Crystal & Space group & System & Method & Result \\
\hline
orthorhombic In$_5$Hf$_6$Sb & #65 & - & DFT (r2SCAN) & formation energy -0.25 eV atom⁻¹ \\
rhombohedral ThBaSb$_2$(11-20) & #166 & 4.6 Å film & DFT-PBEsol & ionization potential 3.99 eV \\